First-principles data

crystal & symmetry & case & theory & remark & defect formation enthalpy ΔH$_f$ [eV] \\
\hline
MnWO4 & Cmcm & neutral Mn interstitial, 36-atom cell, from the pure elements & PBEsol & not the ground state; doubtful: two programs disagree under PBEsol & 2.25 \\